{"compound": "initially bare Si(100), with buckled dimers (p(2×2)), then modified (added HCl: 1.7 per nm²)", "system": "recoil ejection of SiCl from the surface, kick along the outward normal to the group SiCl as a whole, which has 3 Si-Si bonds to the surface and whose Si lies 1.94 Å below the highest atom, 1.18 nm² cell at 0 K", "method": "r2SCAN", "remark": "Bader's method divides the host's own bonds unreliably", "pre-kick Bader charge of the kicked Si [e]": 0.67, "average QTAIM charge of the Si atoms directly bonded to it before the impulse [e]": 0.23}